Compound  Symmetry  Case  Theory  Average volume per atom [A^3/atom]
AuCu2S2 (gold copper sulfide)  I4/mmm, No. 139  -  r2SCAN  17.1
ordered Mg0.5Cd0.5Te  P-6m2, No. 187  2 + 2 superlattice  HSE06  27.3